First-principles data

Calculations on CaGa2SnO6 (space group R3) with r2SCAN yield an elastic constant C15 of 14.8 GPa.

With r²SCAN+rVV10, we obtain for CaAs2I8 (space group P-1) a minimum arsenic–iodine bond distance d_min of 2.58 Å and a minimum calcium–iodine bond distance d_min of 3.06 Å.

With r2SCAN, we obtain for the 119Sn Mössbauer spectrum of Mg3Rh4Sn (space group P4/mmm) a Sn IS vs. CaSnO3 or SnO2 of 1.28 mm/s, a Mössbauer quadrupole splitting of tin of -0.11 mm/s, an electric field gradient (EFG) Vzz at tin nuclei of 1.34 ×10²¹ V/m² and a (Vxx − Vyy)/Vzz at the Sn site of 0.00.

With r2SCAN, we obtain for YScTi2Ge2 (space group P4mm) a largest sphere-integrated spin magnetisation of 0.71 μB.

Calculations on Sr2LaRuO6 (space group C2/m) with r2SCAN yield an avg. Bader vol. (Sr) of 17.3 Å³, an avg. Bader vol. (La) of 17.8 Å³, an avg. Bader vol. (Ru) of 9.8 Å³ and an avg. Bader vol. (O) of 14.2 Å³.

With r²SCAN+rVV10, we obtain for Cu2CdIn2Se5 (space group Cm) an elastic constant C11 of 99.1 GPa, an elastic constant C12 of 36.5 GPa, an elastic constant C13 of 50.2 GPa, an elastic constant C22 of 97.1 GPa, an elastic constant C23 of 51.9 GPa and an elastic constant C33 of 82.8 GPa.

With r2SCAN, we obtain for EuCuAs (space group P6_3/mmc) a shear modulus of 48.0 GPa, a Young's modulus of 117 GPa, a transverse contraction ratio of 0.22, a crystallographic density Dx of 7.64 g/cm³, a bulk modulus (K) of 67.5 GPa and a universal anisotropy index A^U of 0.29.

With r²SCAN+U, we obtain for RbHg2FeF8 (space group P-1) a ΔHf of -2.16 eV atom⁻¹.

Calculations on SrCo2As2 (space group I4/mmm) with r2SCAN yield a ρ × λ (worst axis) of 23.9 ×10⁻¹⁶ Ω m².

With r²SCAN+U, we obtain for NiMn2(PO4)3 (space group C2) a volume per atom of 11.6 Å^3/atom.

Calculations on ZrCrZn11 (space group C2/m) with r2SCAN yield a volume per atom of 14.8 Å^3/atom.

Calculations on SrSi2B2O8 (space group Pnma) with r2SCAN yield a hole effective mass along the b axis of 10 m_0 and a mh* along a of 19 m_0.